First-principles data

crystal  symmetry  functional  remark  energy of formation [eV per atom]
NbCo2Ag  Pm-3m  DFT (LDA)  doubtful: it includes the strain energy of another functional's geometry  0.1